Computed values

ordered W0.5Mo0.5Te2 (P-3m1), Bi_Mo defect, 25% Bi by DFT (PBE) (remark: doubtful) -> net spin moment of the cell 0.106 μB, largest spin moment on one atom 0.059 μB
manganous sulfide (MnS) (R-3m), Va_Mn⁰ defect, 28-atom cell by rSCAN (remark: doubtful: the moment doesn't fit the electron count, so bands are partly filled on this k-mesh) -> net spin moment of the cell 3.473 μB, largest spin moment on one atom 4.198 μB
Zn2BVAs4 (I-4), Si_B defect, 1 in 4 by DFT-LDA -> net spin moment of the cell 0.914 μB, largest spin moment on one atom 0.324 μB
TiSnSi2O8 (Immm), Sb substituting for Si, 1 in 6 by DFT-LDA (remark: doubtful) -> net spin moment of the cell 0.328 μB, largest spin moment on one atom 0.150 μB
ordered LiTa0.5Nb0.5O3 (R3), Va_Nb⁰ defect, 40-atom cell by revPBE -> net spin moment of the cell 5 μB, largest spin moment on one atom 0.945 μB
Sc3Al2GaN6 (R3), Va_N⁰ defect (site 2 of 4), 24-atom cell by DFT-LDA (remark: doubtful: the moment doesn't fit the electron count, so bands are partly filled on this k-mesh) -> net spin moment of the cell 0.629 μB, largest spin moment on one atom 0.160 μB
hexagonal lanthanum trichloride, Va_Cl⁰ defect, 24-atom cell by r2SCAN+rVV10 -> net spin moment of the cell 1 μB, largest spin moment on one atom 0.128 μB
LiFeTiO4 (C2), O_i⁰ defect, 28-atom cell by DFT (PBE) -> net spin moment of the cell 0.001 μB, largest spin moment on one atom 3.704 μB
SrSi6N8 (Imm2), C_N defect (site 1 of 3), 12.5% C by PBE+D3 -> net spin moment of the cell 1 μB, largest spin moment on one atom 0.772 μB
Li5NCl2 (R-3m), C_N defect, 1 in 4 by SCAN -> net spin moment of the cell 1 μB, largest spin moment on one atom 0.359 μB
Mg5ZnO6 (Cmmm), neutral Mg vacancy (site 3 of 3), 24-atom cell by DFT-LDA -> net spin moment of the cell 0.000 μB, largest spin moment on one atom 0.000 μB
MgCdGa2Al2O8 (Imm2), neutral Mg-on-Al antisite, 28-atom cell by DFT (r2SCAN) -> net spin moment of the cell 1 μB, largest spin moment on one atom 0.144 μB